Simulation summary

Q: What does r²SCAN+U give for In2CrO3 in P-1?
A: The volume per atom is 15 A^3/atom.

Q: What does r2SCAN give for Bi2Mn4O9 in C2/c?
A: The volume per atom is 12 A^3/atom.

Q: What does r2SCAN give for Ti4ON4 in Cmcm, no. 63?
A: The volume per atom is 10 A^3/atom.

Q: What does r²SCAN+rVV10 give for BiGeS4 in P21/c?
A: The volume per atom is 24 A^3/atom.

Task: estimate the r²SCAN+rVV10 result for Hg2SnS4 in P-42m, no. 111.
Answer: volume per atom 26 A^3/atom

Task: estimate the r2SCAN result for CdGa2O2 in Cmc2_1, no. 36.
Answer: volume per atom 20 A^3/atom

Task: estimate the r²SCAN+rVV10 result for Ru2WO7 in P2_1/c, no. 14.
Answer: volume per atom 11 A^3/atom

Task: estimate the r²SCAN+rVV10 result for Pd5As3 in C2.
Answer: volume per atom 16 A^3/atom